{"compound": "bixbyite In2O3", "space_group": "Ia-3", "system": "Y on In's site, in its lowest form at each charge", "method": "DFT-HSE06", "remark": "the supercell may bias an open shell's anisotropy; not checked against measurements", "lowest eigenvalue of the elastic dipole tensor in charge state +1, with the Fermi level at the VBM (positive for lattice expansion) [eV]": 2.1, "intermediate principal value of the force dipole tensor (elastic dipole, positive for dilation of the crystal) in the +1 charge state, EF at the valence band top [eV]": 7.7, "elastic dipole tensor, max. principal value (q = +1, EF at VBM, > 0 for expansion) [eV]": 9.6}
{"compound": "rock-salt magnesia", "system": "F_i defect, at the energy minimum of the migration path", "method": "DFT-HSE06", "remark": "not checked against measurements", "lowest eigenvalue of the elastic dipole tensor in charge state +1, with the Fermi level at the VBM (positive for lattice expansion) [eV]": 11.2, "intermediate principal value of the force dipole tensor (elastic dipole, positive for dilation of the crystal) in the +1 charge state, EF at the valence band top [eV]": 14.3, "elastic dipole tensor, max. principal value (q = +1, EF at VBM, > 0 for expansion) [eV]": 21.8}
{"compound": "monoclinic indium gallium zinc oxide", "space_group": "No. 10", "system": "V_O–V_In pair, cation-ordered structure, lowest-energy configuration for each charge state", "method": "DFT-HSE06", "remark": "not checked against measurements", "lowest eigenvalue of the elastic dipole tensor in charge state -1, with the Fermi level at the VBM (positive for lattice expansion) [eV]": -1.8, "intermediate principal value of the force dipole tensor (elastic dipole, positive for dilation of the crystal) in the -1 charge state, EF at the valence band top [eV]": 4.2, "elastic dipole tensor, max. principal value (q = -1, EF at VBM, > 0 for expansion) [eV]": 5.9}
{"compound": "orthorhombic hafnium dioxide", "space_group": "No. 29", "system": "Si_Hf–Mg_Hf pair, lowest-energy configuration for each charge state", "method": "DD-r2SCAN", "remark": "not checked against measurements", "lowest eigenvalue of the elastic dipole tensor in charge state -2, with the Fermi level at the VBM (positive for lattice expansion) [eV]": -10.9, "intermediate principal value of the force dipole tensor (elastic dipole, positive for dilation of the crystal) in the -2 charge state, EF at the valence band top [eV]": -5.0, "elastic dipole tensor, max. principal value (q = -2, EF at VBM, > 0 for expansion) [eV]": 6.1}
{"compound": "beta-Ga2O3", "space_group": "C2/m", "system": "N on O's site next to N on O's site, in its lowest form at each charge", "method": "DFT-r2SCAN", "remark": "not checked against measurements", "lowest eigenvalue of the elastic dipole tensor in charge state +2, with the Fermi level at the VBM (positive for lattice expansion) [eV]": -1.8, "intermediate principal value of the force dipole tensor (elastic dipole, positive for dilation of the crystal) in the +2 charge state, EF at the valence band top [eV]": 10.0, "elastic dipole tensor, max. principal value (q = +2, EF at VBM, > 0 for expansion) [eV]": 14.5}
{"compound": "beta-Si3N4", "space_group": "P63/m", "system": "Au on Si's site, in its lowest form at each charge", "method": "DFT-r2SCAN", "remark": "the supercell may bias an open shell's anisotropy; not checked against measurements", "lowest eigenvalue of the elastic dipole tensor in charge state -2, with the Fermi level at the VBM (positive for lattice expansion) [eV]": 13.9, "intermediate principal value of the force dipole tensor (elastic dipole, positive for dilation of the crystal) in the -2 charge state, EF at the valence band top [eV]": 26.4, "elastic dipole tensor, max. principal value (q = -2, EF at VBM, > 0 for expansion) [eV]": 30.6}
{"compound": "germanium-I", "system": "O_i–C_Ge pair, lowest-energy configuration for each charge state", "method": "DD-r2SCAN", "lowest eigenvalue of the elastic dipole tensor in charge state 0 (positive for lattice expansion) [eV]": -10.4, "intermediate eigenvalue of the elastic dipole tensor in charge state 0 (positive for lattice expansion) [eV]": -9.8, "largest principal value of the elastic dipole tensor in charge state 0 (positive for lattice expansion) [eV]": 0.9}
{"compound": "α-aluminium oxide", "space_group": "No. 167", "system": "V_O–Mg_Al pair, lowest-energy configuration for each charge state", "method": "DFT-HSE06", "remark": "not checked against measurements", "lowest eigenvalue of the elastic dipole tensor in charge state -1, with the Fermi level at the VBM (positive for lattice expansion) [eV]": -1.1, "intermediate principal value of the force dipole tensor (elastic dipole, positive for dilation of the crystal) in the -1 charge state, EF at the valence band top [eV]": 7.4, "elastic dipole tensor, max. principal value (q = -1, EF at VBM, > 0 for expansion) [eV]": 9.1}
{"compound": "wurtzite AlN", "space_group": "P63mc", "system": "Fe on Al's site next to a vacancy of Al, in the lowest form on its migration path", "method": "DFT-PBEsol", "remark": "a rival form or path lies close; the supercell may bias an open shell's anisotropy; not checked against measurements", "lowest eigenvalue of the elastic dipole tensor in charge state -3, with the Fermi level at the VBM (positive for lattice expansion) [eV]": -12.0, "intermediate principal value of the force dipole tensor (elastic dipole, positive for dilation of the crystal) in the -3 charge state, EF at the valence band top [eV]": 23.4, "elastic dipole tensor, max. principal value (q = -3, EF at VBM, > 0 for expansion) [eV]": 23.7}
{"compound": "theta-copper dialuminide", "system": "Li_Cu defect", "method": "RPBE", "remark": "not checked against measurements", "lowest eigenvalue of the elastic dipole tensor (positive for lattice expansion) [eV]": 0.4, "middle principal value of the elastic dipole tensor Pij (positive = expands the crystal) [eV]": 1.4, "largest eigenvalue of the defect force-dipole tensor (positive when the defect expands the lattice) [eV]": 1.4}
{"compound": "HfZrO4", "space_group": "Pc", "system": "interstitial Fe, an ordered alloy, in the lowest form on its migration path", "method": "DFT-r2SCAN", "remark": "a rival form or path lies close; the supercell may bias an open shell's anisotropy; not checked against measurements", "lowest eigenvalue of the elastic dipole tensor in charge state 0 (positive for lattice expansion) [eV]": 12.4, "intermediate eigenvalue of the elastic dipole tensor in charge state 0 (positive for lattice expansion) [eV]": 13.9, "largest principal value of the elastic dipole tensor in charge state 0 (positive for lattice expansion) [eV]": 15.8}
{"compound": "wurtzite gallium(III) nitride", "system": "V_Ga defect, lowest-energy configuration for each charge state", "method": "DFT-HSE06", "remark": "the spin is unsure; not checked against measurements", "lowest eigenvalue of the elastic dipole tensor in charge state 0 (positive for lattice expansion) [eV]": 3.8, "intermediate eigenvalue of the elastic dipole tensor in charge state 0 (positive for lattice expansion) [eV]": 3.8, "largest principal value of the elastic dipole tensor in charge state 0 (positive for lattice expansion) [eV]": 3.9}